| crystal | space group | functional | result | measured |
|---|---|---|---|---|
| LiSi2N3 | No. 36 | DFT-r2SCAN | maximum directional lattice thermal conductivity at room temperature from the Boltzmann transport equation with r2SCAN 70.00 W/m-K | - |
| Ag2HfIn (311) | No. 225 | DFT-r2SCAN | surface energy γ 1.3 J/m2 | - |
| Fe6Ga5 (010) | No. 12 | DFT-r2SCAN | surface energy γ 1.7 J/m2 | - |
| sudburyite (PdSb) | - | DFT-r2SCAN | ρ_calc 9.17 g/cm³; E_hull (compound itself excluded from the hull) -33 meV atom⁻¹; cohesive energy 3.74 eV/atom; DOS at the Fermi level 0.41 per eV per atom | density 9.37 g/cm³ (sudburyite) |